- GaInPt [F-43m, No. 216], neutral antisite platinum on the indium sublattice, 24 atoms per supercell, pure elements as reference: MACE-MPA-0 (machine-learned potential) formation enthalpy 0.8 eV